LaCoGeN (P4/nmm), (100) surface, 7.6 Å film by DFT (r2SCAN) -> E_vac − EF 3.1 eV
Zr2FeSi2 (C2/m), (010) surface, 3.9 Å film by DFT (PBEsol) -> E_vac − EF 4.2 eV
La2Cu3Ga6 (P-62m), (10-10) surface, 19.7 Å film by HISS (remark: doubtful: the cells may differ in a second way, such as a distortion that only some of them made, so their differences needn't come from the stated change) -> E_vac − EF 3.6 eV
Co3PtPd (R3m), (11-20) surface, 5.3 Å film by DFT (r2SCAN) -> E_vac − EF 4.6 eV
CrPd4, thin (001)-oriented layer, about 8 Å thick, with Ta for the outermost Cr by DFT (r2SCAN) -> E_vac − EF 4.7 eV
Sr2NiCu, thin (10-10)-oriented layer, about 7 Å thick (on the ordered crystal's own axes) by DFT (PBEsol) -> E_vac − EF 2.9 eV
LaAgCuGe2 (I-4m2), (100) surface, 8.5 Å film by hybrid DFT (HSE06) -> E_vac − EF 3.6 eV
IrBi2 (C2/m), (110) surface, 7.8 Å film by TM -> E_vac − EF 4.3 eV